Calculated properties

Task: estimate the optB86b-vdW result for a 5-layer stack of MoS2 in AbA BcB CbC AcA CbC stacking (registry given bottom first, anions in caps) (remark: not checked against measurements).
Answer: separation of the closest atomic planes of layers 1 and 2 (numbered bottom to top) 3.037 angstrom, separation of the closest atomic planes of layers 2 and 3 (numbered bottom to top) 3.058 angstrom, separation of the closest atomic planes of layers 3 and 4 (numbered bottom to top) 3.037 angstrom and separation of the closest atomic planes of layers 4 and 5 (numbered bottom to top) 3.038 angstrom